First-principles data

- cesium protactinium bromide CsPaBr6 [R-3m, no. 166]: r2SCAN+rVV10 electric field gradient Vzz at Cs 2.28 ×10²¹ V/m², EFG asymmetry parameter η at the Cs site 0.00, magnitude of the Cs quadrupole coupling constant 0.189 MHz, highest-frequency Cs NQR line 0.040 MHz, electric field gradient Vzz at Pa -4.52 ×10²¹ V/m², EFG asymmetry parameter η at the Pa site 0.00
- BaCu(PO4)Cl [P212121]: r²SCAN theoretical direct gap Eg^dir 1.52 eV